We ran BLYP on Ag2 Pb1 Se1 Te2 (space group Cmc2$_{1}$) (using the Ag$_{2}$SnSeTe$_{2}$ cell parameters) and found that its density of states within about 0.4 eV of the Fermi level is 0.546 states/eV per atom.

We ran GGA-PBEsol on Ca2 La4 Pd3 Pt3 (space group I4/mmm) and found that its longitudinal speed of sound in a polycrystal is 3.391 km/s, its transverse speed of sound in a polycrystal is 1.624 km/s and its elastic Debye temperature is 191.9 K.

When Ca2 In4 O3 S5 (space group Cm) is calculated with SOGGA (remark: doubtful), the mean electronic relative permittivity is 6.020 and the long-wavelength refractive index (mean over directions) is 2.454.

When Zr2NbIr (space group Ama2) (on the lattice of Ta2NbIr) is calculated with GGA-PBEsol, the electron-phonon coupling constant λ is 0.586 and the electrons' mean free path at 300 K is 3.130 nm.

When Nb2 O12 Sc5 (space group C2/m) is calculated with GGA-PBEsol (remark: without LO-TO splitting), the top optical phonon is 774 cm⁻¹.

We ran HSE12s on PdAgZn (space group I4mm) (remark: doubtful: it relaxed to a cell whose proportions differ from the given one's by over 8%; without LO-TO splitting) and found that its top optical phonon is 176 cm⁻¹.

When LaNiGa (space group C2/m) is calculated with GGA-PBEsol, the longitudinal speed of sound in a polycrystal is 3.672 km/s, the transverse speed of sound in a polycrystal is 1.585 km/s and the elastic Debye temperature is 198.0 K.

When Cd1 I4 Li2 (space group C2/m) is calculated with WC, the theoretical smallest direct gap is 2.236 eV.

When Hf1 O4 Sn1 (space group Cmmm) ((001) in-plane biaxial strain of -4.5%) is calculated with r²SCAN, the longest distance from Sn to its first shell of neighbours is 2.074 Å and the strain normal to the (001) plane is 3.477 %.

When alpha-zirconium (under +1.5% shear between [11$\bar{2}$0] and [0001]) is calculated with r²SCAN, the mean distance to the nearest neighbour is 3.170 Å, the shortest distance from Zr to its first shell of neighbours is 3.170 Å and the longest distance from Zr to its first shell of neighbours is 3.241 Å.

When Ag2 Ge1 S3 (space group Cmc2$_{1}$) is calculated with GGA-PBEsol (remark: without LO-TO splitting), the top optical phonon is 402 cm⁻¹.

We ran r²SCAN on GaSc2In2N5 (space group C2/m) and found that its elastic Debye temperature is 627.9 K.

We ran TM on Al1 As1 B3 Sb3 (space group R3m) and found that its volume is 18.9 Å³ per atom.

We ran r2SCAN+D4 on Al1 Ga1 In2 N4 (space group P3m1) (remark: doubtful: it includes the strain energy of another functional's geometry) and found that its energy of formation is -0.60 eV per atom.

We ran r2SCAN+D3(BJ)-ATM on YAgSe2 (space group P-421m) and found that its mean electron mass is 0.41 electron masses.

We ran r²SCAN on Ge5 Si3 (space group Pmm2) and found that its volume is 21.7 Å³ per atom.